First-principles data

The neutral v$_\text{Am}$ defect in fluorite-type AmO$_{2}$ (24-atom cell, Am-rich) was studied in GGA-PBEsol, where its defect formation enthalpy ΔH$_{f}$ equals 9.80 eV.
Within r²SCAN, a neutral Au-on-La antisite in CaLaAuCu (space group F-43m) (32-atom cell, from the pure elements) (remark: doubtful) is found to have a defect formation enthalpy ΔH$_{f}$ of 1.52 eV.
The neutral Ru$_\text{Cu}$ defect (site 1 of 8) in Al$_{3}$Cu$_{8}$Ru (space group P3m1, no. 156) (36-atom cell, from the pure elements) was studied in PET-MAD-S 1.6 (machine-learned potential), where its defect formation enthalpy ΔH$_{f}$ equals 0.32 eV.
The neutral v$_\text{Si}$ defect (site 4 of 4) in NbSi$_{4}$C$_{5}$ (space group P3m1, no. 156) (70-atom cell, from the pure elements) was studied in LDA (remark: doubtful: it includes the strain energy of another functional's geometry), where its defect formation enthalpy ΔH$_{f}$ equals 7.67 eV.